Calculated properties

| Formula | Space group | Case | Method | Remark | Result | experimental value |
|---|---|---|---|---|---|---|
| TiNb2C2 | C2/c, monoclinic | - | DFT-r2SCAN | - | shear modulus G 100 GPa; Young's modulus 259 GPa | - |
| h-boron nitride | P6_3/mmc, hexagonal | - | r²SCAN+rVV10 | - | formation enthalpy -1.41 eV per atom | formation enthalpy -254.4 kJ/mol (hexagonal, 298 K) |
| RbMgI3 | P63/mmc | (11-21) surface | r²SCAN+rVV10 | - | surface formation energy 0.21 J/m^2 | - |
| Laves phase Ti2Ni3Si | - | - | DFT-r2SCAN | - | average volume per atom 12.4 Å³/atom | - |
| molybdenum borocarbide | Cmcm, orthorhombic | - | DFT-r2SCAN | - | average volume per atom 10.3 Å³/atom | - |
| ScHf2N | Cmmm | - | DFT-r2SCAN | - | total magnetic moment per atom 0.00 Bohr magnetons per atom | - |
| Co2Sc2O3Se2 | Immm, orthorhombic | - | DFT-HSE06 | - | calculated electronic band gap 0.32 eV | - |
| Na2TaH6 | P-62m, hexagonal | - | DFT-r2SCAN | - | formation enthalpy -0.23 eV per atom | - |
| LiFeGeO4 | R3, rhombohedral | - | r²SCAN+U | - | average volume per atom 12.8 Å³/atom | - |
| Hf2Fe3Si(10-12) | P6_3/mmc, hexagonal | - | r²SCAN+rVV10 | - | surface formation energy 2.93 J/m^2 | - |
| MnFe | Pmma, orthorhombic | - | PBEsol+DMFT at 600 K with a fixed double counting, paramagnetic | - | band gap of the paramagnetic state from DMFT 0.0 eV; largest equal-time local moment ⟨m_z²⟩^(1/2) from dynamical mean-field theory (DMFT) 3.48 Bohr magnetons; largest long-time local moment (z component, paramagnetic DMFT) 3.22 Bohr magnetons | - |
| BaMg2S3(010) | Immm, orthorhombic | - | DFT-r2SCAN | - | E_vac − E_VBM 4.94 eV | - |
| Th2C2Sb | C2/m, monoclinic | - | DFT-r2SCAN | - | average volume per atom 22.0 Å³/atom | - |
| Ti3GaC2 MAX phase | - | - | DFT-r2SCAN | - | mass per unit volume 5.26 g/cm³; ΔE vs. competing phases -9 meV/atom; cohesive energy 6.27 eV per atom; D(E_F) 0.28 per eV per atom | - |
| Th3GeSi | Cmmm, orthorhombic | - | DFT-r2SCAN | - | bulk elastic modulus 90 GPa | - |
| CuCr2S4 | Fd-3m | - | DFT-r2SCAN | - | shear modulus G 42 GPa; Young's modulus 111 GPa | - |
| Tb3CuSnS7(10-10) | P6_3, hexagonal | - | DFT-r2SCAN | 4f levels left out | E_vac − E_VBM 5.80 eV | - |
| GdPdZn(210) | Pnma, orthorhombic | - | DFT-r2SCAN | - | electron work function 3.56 eV | - |
| Ti3C(010) | Immm, orthorhombic | - | DFT-r2SCAN | - | surface formation energy 1.90 J/m^2 | - |
| Sr3AlN3(10-12) | P6_3/m, hexagonal | - | DFT-r2SCAN | - | surface formation energy 0.77 J/m^2 | - |
| ilmenite sodium antimonate | - | - | AFQMC on cohesion (with the RPA's size correction) | - | cohesive energy from auxiliary-field quantum Monte Carlo 4.19 eV per atom; fraction of the cohesive energy due to electron correlation 49.2 % | - |
| hexagonal yttrium(III) hydroxide | - | - | DFT-HSE06 | - | calculated lowest direct bandgap 5.58 eV | - |
| Hg3BeSe4 | I-42m, tetragonal | - | r²SCAN+rVV10 | - | bulk elastic modulus 59 GPa | - |
| LaBi3Ni4O12 | P1, triclinic | - | DFT-r2SCAN | - | average volume per atom 11.3 Å³/atom | - |